First-principles data

At the DFT-PBEsol level, orthorhombic Sn3Si2Ge (Imm2) (-1.5% biaxial strain in the (001) plane, other dimensions held) shows an energy relative to the unstrained cell of 5.452 meV/atom and a mean in-plane stress, positive in tension of -2.197 GPa. According to r2SCAN+D4, KNa2Hg3SbP (R3m) has a density of states within about 0.2 eV of the Fermi level of 0.376 states/eV per atom. According to HISS, Ni2Co3Pd (P-6m2) (remark: doubtful: the run may have ended in a false, metastable or unconverged electronic or spin state) has a magnetic moment of 1.33 μB per atom. According to DFT-r2SCAN, orthorhombic In2CaTe4 (Cccm) (remark: without LO-TO splitting) has a highest zone-center phonon of 198 cm⁻¹. At the B3PW91 level, La4O4TeS (Cmmm) (+1.6% biaxial strain in the (100) plane, other dimensions held) shows a calculated smallest direct gap of 3.736 eV. At the DFT-PBEsol level, Mg4S2SeTe (R3m) (remark: without LO-TO splitting) shows a highest zone-center phonon of 374 cm⁻¹. According to PBEsol+DMFT, ZrMoN (P4/nmm) (at 16 GPa) has a largest lasting moment of a d shell in the paramagnet of 0.096 μB, a largest instantaneous moment of a d shell of 1.727 μB and a mass enhancement of the quasiparticles of 1.067. According to DFT-PBEsol, orthorhombic VZr3CN (Imm2) has a bulk modulus of 170 GPa.